{"formula": "thermal ALD of copper on Cu(111) with [CuCl]3 as the precursor and SiH4 as the co-reactant", "case": "doses: 10 Pa for 2 s then 100 Pa for 10 s, with 5 s purges", "xc": "a mean-field microkinetic model on RPBE//rev-vdW-DF2 (worse than guessing on published processes)", "remark": "this model missed its lab check; growth may be false or begin too cold, as the functionals may put it too far downhill; some by-products' volatility is assumed; self-limited growth", "net growth per cycle of copper at a deposition temperature of 100 °C [atoms/nm²]": 0.90, "net growth per cycle of copper at a deposition temperature of 200 °C [atoms/nm²]": 10}